Computed values

ωB97M-V/SMD//B3LYP-D4 run on oxidation of the Ge–Ge bond in the Ge model cluster Ge(GeH3)(OH)F-GeH3 by aqueous H2O2, stepwise oxidative pathway, 1 M etchant, 3 added explicit waters (remark: this method missed its lab check; the change with temperature is unreliable; ωB97M-V's barriers for Ge and SiGe are far above those from measured etch rates) finished: effective activation Gibbs energy at 80 °C (maximum rise above the lowest preceding minimum, reactants included) = 130.7 kJ mol⁻¹, log10 of the per-bond transition state theory rate in s⁻¹ at 80 °C in 1 M etchant = -6.5
ωB97M-V/SMD//B3LYP-D4 run on the aqueous cleavage of the Si-O bond of Si(OH)2-O in the ring Si(OH)2O(SiH2O)2 (a cluster model of strained SiO2) by water (helped by NH3), 3 further explicit waters, etchant at 1 mol/L, associative path (remark: this method missed its lab check; the change with temperature is unreliable) finished: effective activation Gibbs energy at 80 °C (maximum rise above the lowest preceding minimum, reactants included) = 62.2 kJ mol⁻¹, log10 of the per-bond transition state theory rate in s⁻¹ at 80 °C in 1 M etchant = 3.7
ωB97M-V/SMD//B3LYP-D4 run on aqueous-phase acidic Si–Br hydrolysis with H3O⁺ in a Si(SiH3)3–Br cluster representing silicon after halogen etching, extra explicit waters: 2, etchant: 1 M, mechanism: associative (remark: this method missed its lab check; the change with temperature is unreliable; rough, as its top isn't a saddle; probably too high, as the hydronium must stay beside the bond) finished: effective activation Gibbs energy at 80 °C (maximum rise above the lowest preceding minimum, reactants included) = 85.2 kJ mol⁻¹, log10 of the per-bond transition state theory rate in s⁻¹ at 80 °C in 1 M etchant = 0.3, effective activation Gibbs energy at 160 °C (maximum rise above the lowest preceding minimum, reactants included) = 98.5 kJ mol⁻¹, log10 of the per-bond transition state theory rate in s⁻¹ at 160 °C in 1 M etchant = 1.1
ωB97M-V/SMD//B3LYP-D4 run on aqueous cleavage of the Si-O bond of Si(OH)3-OC2H5 (a cluster model of deposited SiO2) by water, 3 additional explicit water molecules, pure water, associative mechanism (remark: this method missed its lab check; the change with temperature is unreliable) finished: effective activation Gibbs energy at 80 °C (maximum rise above the lowest preceding minimum, reactants included) = 105.2 kJ mol⁻¹, per-bond log10 TST rate (rate in s⁻¹) in water alone at T = 80 °C = -2.7, effective activation Gibbs energy at 160 °C (maximum rise above the lowest preceding minimum, reactants included) = 121.5 kJ mol⁻¹, per-bond log10 TST rate (rate in s⁻¹) in water alone at T = 160 °C = -1.7
ωB97M-V/SMD//B3LYP-D4 run on SiGe etching by aqueous OH⁻ plus N(CH3)4⁺ (cluster Si(OH)3-GeH3, Si-Ge bond broken), associative reaction path, 1 M etchant as a preformed complex, 3 added explicit waters (remark: this method missed its lab check; the change with temperature is unreliable; ωB97M-V's barriers for Ge and SiGe are far above those from measured etch rates) finished: effective activation Gibbs energy at 80 °C (maximum rise above the lowest preceding minimum, reactants included) = 58.1 kJ mol⁻¹, base-10 logarithm of the per-bond Eyring rate in s⁻¹ at 80 °C and a pre-associated etchant concentration of 1 mol L⁻¹ = 4.3
ωB97M-V/SMD//B3LYP-D4 run on neutral aqueous hydrolysis of GeH2(SiH3)–SiH3 (a cluster mimicking SiGe) at the Ge–Si bond, with 1 more explicit water, in pure H2O, direct path bypassing any adduct (remark: this method missed its lab check; the change with temperature is unreliable; ωB97M-V's barriers for Ge and SiGe are far above those from measured etch rates) finished: effective activation Gibbs energy at 80 °C (maximum rise above the lowest preceding minimum, reactants included) = 214.4 kJ mol⁻¹, per-bond log10 TST rate (rate in s⁻¹) in water alone at T = 80 °C = -18.9, effective activation Gibbs energy at 160 °C (maximum rise above the lowest preceding minimum, reactants included) = 224.3 kJ mol⁻¹, per-bond log10 TST rate (rate in s⁻¹) in water alone at T = 160 °C = -14.1
ωB97M-V/SMD//B3LYP-D4 run on neutral aqueous hydrolysis of SiH2(GeH3)–GeH3 (a cluster mimicking SiGe) at the Si–Ge bond, with 1 more explicit water, in pure H2O, direct path bypassing any adduct (remark: this method missed its lab check; the change with temperature is unreliable; ωB97M-V's barriers for Ge and SiGe are far above those from measured etch rates) finished: effective activation Gibbs energy at 80 °C (maximum rise above the lowest preceding minimum, reactants included) = 149.8 kJ mol⁻¹, per-bond log10 TST rate (rate in s⁻¹) in water alone at T = 80 °C = -9.3, effective activation Gibbs energy at 160 °C (maximum rise above the lowest preceding minimum, reactants included) = 160.6 kJ mol⁻¹, per-bond log10 TST rate (rate in s⁻¹) in water alone at T = 160 °C = -6.4
ωB97M-V/SMD//B3LYP-D4 run on HF-mediated scission of the Si–O bond of Si(CH2CH2CF3)(OH)2-OSiH3, a cluster model of a low-κ film or a silane monolayer, in water, extra explicit waters: 3, etchant: 1 M, mechanism: associative (remark: this method missed its lab check; the change with temperature is unreliable) finished: effective activation Gibbs energy at 80 °C (maximum rise above the lowest preceding minimum, reactants included) = 73.0 kJ mol⁻¹, log10 of the per-bond transition state theory rate in s⁻¹ at 80 °C in 1 M etchant = 2.1
ωB97M-V/SMD//B3LYP-D4 run on the aqueous cleavage of the Ti-N bond of Ti(NH2)3-NHTi(NH2)3 (a cluster model of a nitrogen-rich nitride of Ti) by HCl, 3 further explicit waters, etchant at 1 mol/L, its parts already together, direct path with no adduct (remark: this method missed its lab check; the change with temperature is unreliable; the metal has fewer neighbors than in many solids, so may react far more easily than its film; the metal may hold too few waters; ωB97M-V's barriers on metals are below measured ones; forms with a further bridge, which can be much lower, were left out) finished: effective activation Gibbs energy at 80 °C (maximum rise above the lowest preceding minimum, reactants included) = 72.0 kJ mol⁻¹, base-10 logarithm of the per-bond Eyring rate in s⁻¹ at 80 °C and a pre-associated etchant concentration of 1 mol L⁻¹ = 2.2
ωB97M-V/SMD//B3LYP-D4 run on wet-etch reaction in which aqueous HF2⁻ breaks the Si-Si bond of silicon modeled as a Si(OH)3-SiH(SiH3)2 cluster, extra explicit waters: 3, etchant: 1 M, mechanism: associative (remark: this method missed its lab check; the change with temperature is unreliable) finished: effective activation Gibbs energy at 80 °C (maximum rise above the lowest preceding minimum, reactants included) = 56.9 kJ mol⁻¹, log10 of the per-bond transition state theory rate in s⁻¹ at 80 °C in 1 M etchant = 4.5
ωB97M-V/SMD//B3LYP-D4 run on HF2⁻-induced splitting of YF2(H2O)-OY(OH)2(H2O) (Y2O3 model cluster) at its Y–O bond under aqueous conditions, 3 extra explicit H2O, [etchant] = 1 M, incoming ligand coordinates to the metal first (remark: this method missed its lab check; the change with temperature is unreliable; another path, with a much lower barrier, may be taken instead; the metal has fewer neighbors than in many solids, so may react far more easily than its film; the metal may hold too few waters; ωB97M-V's barriers on metals are below measured ones; forms with a further bridge, which can be much lower, were left out) finished: effective activation Gibbs energy at 80 °C (maximum rise above the lowest preceding minimum, reactants included) = 26.4 kJ mol⁻¹, log10 of the per-bond transition state theory rate in s⁻¹ at 80 °C in 1 M etchant = 9.0